Computed values

Calculations on WC-type MoN (space group P-6m2) (+2.4% shear strain between [11-20] and [0001]) with LDA yield a density of states N(E) averaged over approximately E_F ± 0.2 eV of 0.527 states/eV per atom, a Fermi velocity averaged over the Fermi surface of 6.326 10⁵ m/s, a ΔE vs. the undeformed cell of 2.207 meV/atom and a shear component of the stress tensor of 3.196 GPa.